Computed values

1. InGaZnO₄ quenched into the amorphous state at 270 K ps⁻¹, In atom (with a share of the trapped electrons; neighbours O at 2.22, 2.32 and 2.34 Å; nearest metal Zn at 2.77 Å; 4.44 Å from the defect) at interstitial H (charge -1; as a hydroxyl; nearest metals Ga at 2.4 Å, In at 2.5 Å, Zn at 2.5 Å, In at 2.8 Å and In at 2.8 Å): r²SCAN ΔSCF (remark: not checked against measurements; a learned potential made the glass; metals trap two of the electrons, and in HSE06 such forms are almost never as stable as charge +1; includes a lasting rearrangement of the glass; without the cell's charged background, about 0.2 eV higher per unit of positive charge) In 3d core-level binding energy shift relative to the In average in the defect-free film -0.18 eV